{"compound": "Gd2GeO5", "space_group": "Pnma", "method": "r²SCAN", "formation energy from the elements [eV per atom]": -3.09}
{"compound": "Ag3TeS3I", "space_group": "R3m", "method": "r2SCAN+rVV10 shifted to the HSE06 gap", "n(E ⊥ c) at 589 nm": 3.14, "nc(589 nm)": 2.99}